First-principles data

## CHCHNH2 adsorbed on the Al/Ni-terminated NiAl(110) surface
rev-vdW-DF2 results
net Bader charge on the adsorbate: -1.01 e
work function change on adsorption (one adsorbate per 0.94 nm²): -0.97 eV
highest harmonic wavenumber of the adsorbate: 3356 cm-1

## SiCl4 adsorbed on bare amorphous HfO2, coverage 0.84 per nm², intact
r2SCAN+rVV10 results
remark: one small patch, and a learned potential made the glass; at best metastable, as a reacted form is lower in r2SCAN+rVV10
net Bader charge on the adsorbate: 0.08 e
vacuum level shift on adsorption: 0.58 eV

## MoO2* on C-precovered Mo(110), 7.1 C nm⁻², slab cell with a surface area of 1.12 nm²
rev-vdW-DF2 results
remark: the surface itself rearranges; the layer rearranges into a higher form than its reference, and a lower one may exist; the layer has a lower arrangement that the search missed; the search may have missed a lower arrangement of the layer; may include a further rebuilding of the surface
net Bader charge on the adsorbate: -0.64 e
work function change on adsorption: 0.14 eV
highest harmonic wavenumber of the adsorbate: 615 cm-1

## RhCl(CO)2 adsorbate on the RhAl(110) slab with mixed Al–Rh termination and a pre-existing H adlayer of 11.9 atoms/nm², slab cell with a surface area of 1.01 nm²
rev-vdW-DF2 results
net Bader charge on the adsorbate: -0.97 e
work function change on adsorption: 0.39 eV
highest harmonic wavenumber of the adsorbate: 2016 cm-1